We ran a learned potential, in random cells that it relaxed and DFT didn't on LuScRuPt [F-43m, #216] (pair: Pt Ru) and found that its ordering energy by a learned potential, in cells that it relaxed and DFT didn't is 4 meV per atom. We ran r²SCAN on LiY2MgRh8 [P-4m2, #115] and found that its formation energy is -0.51 eV per atom. When Na2TiO3 [C2/m] is calculated with HSE, the volume is 10.9 Å³ per atom. When LiMoS2 [P-1, #2] is calculated with r2SCAN+rVV10, the lowest optical vibration at Γ is 162 cm⁻¹ and the highest vibration at Γ, with the longitudinal shift is 452 cm⁻¹.